DFT results

PBEsol on rescaled r2SCAN geometries run on aluminium (Al) [No. 225], brittle cleavage along a (111) sheet of Sc solutes occupying Al lattice sites, 3.63 Sc atoms/nm² (1 per 4 primitive surface cells), charge-neutral supercell, cleaved between atomic layers 2.30 Å apart (remark: not checked against measurements) finished: change in work of separation per Sc solute atom vs. the undoped crystal, without surface relaxation = 0.18 eV, ideal cleavage strength (rigid separation, estimated at the opening where the r2SCAN stress peaks) = 13.1 GPa, relative change in maximum cleavage stress with respect to the pristine crystal, estimated at the separation where the r²SCAN traction peaks = 7.7 %